Calculated properties

According to DD-r²SCAN, Ti on Hf's site next to a vacancy of O in monoclinic HfO2 [P21/c] (on the O site with 4 Hf neighbours at a mean 2.20 Å, net spin 1 μB at charge -1 and 2 μB at charge -2) (remark: the host also self-traps holes; such values missed their lab check) has a luminescence band width at 0 K for capture of a hole by the defect with charge -2 of 0.51 eV. At the HISS level, a complex of a substitutional boron impurity and a substitutional tellurium impurity in c-elemental silicon (net spin 0 μB at charge +1 and 1 μB at charge 0) (remark: depends on the cell's size; such values missed their lab check) shows a luminescence band width at 0 K for capture of a hole by the defect with charge 0 of 0.07 eV. At the HSE06 hybrid DFT level, Al on Si's site next to a vacancy of Si in 4H-SiC [P63mc] (on the hexagonal site of Si and the quasi-cubic site of Si, net spin 1 μB at charge 0 and 2 μB at charge -1, in a metastable form at charge 0) (remark: the same atoms are lower as another defect; may be a broken-symmetry spin state; the spin is unsure; the pair isn't bound at some charges; such values missed their lab check) shows a PL FWHM (0 K, electron capture, initial charge 0) of 0.34 eV. At the HSE06 hybrid DFT level, S on N's site next to interstitial H in wurtzite GaN [P63mc] (net spin 1 μB at charge +1 and 0 μB at charge 0, in a metastable form at charge +1) (remark: one charge is never the lowest (negative U); the pair isn't bound at some charges; such values missed their lab check) shows a PL FWHM (0 K, electron capture, initial charge +1) of 0.57 eV. According to HISS, a complex of a fluorine substitutional on oxygen and fluorine in an interstitial position in indium gallium zinc oxide [P2/m] (with its cations ordered, on the O site with 2 Ga + 2 Zn neighbours at a mean 1.99 Å, net spin 1 μB at charge +1 and 0 μB at charge 0) (remark: such values missed their lab check) has a PL FWHM (0 K, electron capture, initial charge +1) of 0.58 eV. At the HSE06 hybrid DFT level, a copper substitutional on gallium in zinc-blende gallium(III) phosphide (net spin 2 μB at charge 0 and 1 μB at charge -1) (remark: such values missed their lab check) shows a luminescence band width at 0 K for capture of a hole by the defect with charge -1 of 0.11 eV. At the DD-r²SCAN level, a lithium substitutional on aluminum in 2H-aluminium nitride (net spin 1 μB at charge -1 and 0 μB at charge -2) (remark: such values missed their lab check) shows a PL FWHM (0 K, electron capture, initial charge -1) of 0.64 eV and a luminescence band width at 0 K for capture of a hole by the defect with charge -2 of 0.56 eV. At the r2SCAN meta-GGA level, an antimony substitutional on gallium in cubic gallium(III) arsenide (net spin 1 μB at charge +1 and 0 μB at charge 0) (remark: such values missed their lab check) shows a luminescence band width at 0 K for capture of a hole by the defect with charge 0 of 0.10 eV. According to DD-r²SCAN, Ir on Zr's site in monoclinic ZrO2 [P21/c] (net spin 2 μB at charge +1 and 1 μB at charge 0) (remark: the spin is unsure; such values missed their lab check) has a PL FWHM (0 K, electron capture, initial charge +1) of 0.53 eV. At the r2SCAN meta-GGA level, a vanadium substitutional on aluminum in sapphire (aluminium oxide) (net spin 2 μB at charge 0 and 3 μB at charge -1) (remark: such values missed their lab check) shows a PL FWHM (0 K, electron capture, initial charge 0) of 0.76 eV and a luminescence band width at 0 K for capture of a hole by the defect with charge -1 of 0.75 eV. According to DD-r²SCAN, Ti on Hf's site in HfZrO4 [Pc] (net spin 0 μB at charge 0 and 1 μB at charge -1) (remark: the host also self-traps holes; such values missed their lab check) has a luminescence band width at 0 K for capture of a hole by the defect with charge -1 of 0.55 eV. According to r2SCAN meta-GGA, the magnesium vacancy in magnesia [Fm-3m] (net spin 4 μB at charge +2 and 3 μB at charge +1) (remark: the spin is unsure; one charge would lose its carrier to a band; depends on the cell's size; such values missed their lab check) has a PL FWHM (0 K, electron capture, initial charge +2) of 0.46 eV.